DFT results

compound & space group & method & result \\
\hline
P$_{15}$H & P-1 & r2SCAN+rVV10 & nearest neighbours (P–H) 1.43 Å; nearest neighbours (P–P) 2.18 Å \\
Ag$_2$Cu$_2$NpS$_4$ & C2/m & r²SCAN & nearest neighbours (Cu–S) 2.29 Å; nearest neighbours (Ag–S) 2.68 Å; nearest neighbours (Np–S) 2.69 Å \\
MoNiB$_2$ & Pnma & r²SCAN & nearest neighbours (B–B) 1.77 Å; nearest neighbours (Ni–B) 2.02 Å; nearest neighbours (Mo–B) 2.32 Å \\
Na6PuO6 & R-3 & r2SCAN+U & nearest neighbours (Pu–O) 2.09 Å; nearest neighbours (Na–O) 2.29 Å \\
CrNb$_2$Se$_4$ & C2/m & r²SCAN & nearest neighbours (Nb–Se) 2.56 Å; nearest neighbours (Cr–Se) 2.60 Å \\
C10H7Br3N2O & P-1 & r2SCAN+rVV10 & nearest neighbours (C–H) 1.08 Å; nearest neighbours (O–N) 1.26 Å; nearest neighbours (C–N) 1.32 Å; nearest neighbours (C–C) 1.37 Å; nearest neighbours (C–Br) 1.89 Å \\
KYZnTe$_3$ & Cmcm & r2SCAN+rVV10 & nearest neighbours (Zn–Te) 2.63 Å; nearest neighbours (Y–Te) 3.07 Å; nearest neighbours (K–Te) 3.53 Å \\
CaIr$_2$Si$_2$ & P4/nmm & r²SCAN & nearest neighbours (Ir–Si) 2.41 Å; nearest neighbours (Ca–Ir) 3.14 Å \\
CoRh$_4$ & R-3m & r²SCAN & nearest neighbours (Co–Rh) 2.57 Å; nearest neighbours (Rh–Rh) 2.67 Å \\
Rh$_2$GeSb & P2$_1$/m & r²SCAN & nearest neighbours (Rh–Ge) 2.46 Å; nearest neighbours (Rh–Sb) 2.60 Å \\
La2CuScTe5 & Cmc21 & r2SCAN+rVV10 & nearest neighbours (Cu–Te) 2.58 Å; nearest neighbours (Sc–Te) 2.79 Å; nearest neighbours (La–Te) 3.21 Å \\
CsKMgCl4 & P21/m & r2SCAN+rVV10 & nearest neighbours (Mg–Cl) 2.29 Å; nearest neighbours (K–Cl) 3.17 Å; nearest neighbours (Cs–Cl) 3.37 Å \\
Cs2SrPbBr6 & P4/mmm & r2SCAN+rVV10 & nearest neighbours (Pb–Br) 2.95 Å; nearest neighbours (Sr–Br) 2.95 Å; nearest neighbours (Cs–Br) 4.15 Å \\
Li$_3$NdHo$_2$Te$_6$ & C2/m & r2SCAN+rVV10 & nearest neighbours (Li–Te) 2.98 Å; nearest neighbours (Ho–Te) 3.06 Å; nearest neighbours (Nd–Te) 3.14 Å \\
LiCuGeS$_3$ & P2$_1$/m & r2SCAN+rVV10 & nearest neighbours (Ge–S) 2.17 Å; nearest neighbours (Cu–S) 2.25 Å; nearest neighbours (Li–S) 2.38 Å \\
MnRhP & Pnma & r²SCAN & nearest neighbours (Rh–P) 2.29 Å; nearest neighbours (Mn–P) 2.50 Å \\
Y$_2$BiWO$_8$ & Cmmm & r²SCAN & nearest neighbours (W–O) 1.91 Å; nearest neighbours (Bi–O) 2.12 Å; nearest neighbours (Y–O) 2.20 Å \\
EuCuBi & P63/mmc & r2SCAN+rVV10 & nearest neighbours (Cu–Bi) 2.65 Å; nearest neighbours (Eu–Cu) 3.38 Å \\
AgBiMgTe3 & P21/m & r2SCAN+rVV10 & nearest neighbours (Ag–Ag) 2.73 Å; nearest neighbours (Ag–Te) 2.76 Å; nearest neighbours (Mg–Te) 2.77 Å; nearest neighbours (Bi–Te) 2.99 Å \\
Li$_6$ZnBr$_8$ & Fm-3m & r²SCAN & nearest neighbours (Zn–Br) 2.63 Å; nearest neighbours (Li–Br) 2.73 Å \\
BaAg$_2$OsCl$_8$ & P-1 & r2SCAN+rVV10 & nearest neighbours (Os–Cl) 2.31 Å; nearest neighbours (Ag–Cl) 2.64 Å; nearest neighbours (Ba–Cl) 3.11 Å \\
TiTa4Nb3 & Pmmm & r²SCAN & nearest neighbours (Ta–Nb) 2.82 Å; nearest neighbours (Ti–Ta) 2.86 Å \\
NbCr$_4$Al & F-43m & r²SCAN & nearest neighbours (Cr–Cr) 2.39 Å; nearest neighbours (Cr–Al) 2.82 Å; nearest neighbours (Nb–Cr) 2.82 Å \\
Ru$_2$TaSn & I4/mmm & r²SCAN & nearest neighbours (Ru–Sn) 2.76 Å; nearest neighbours (Ru–Ta) 2.76 Å \\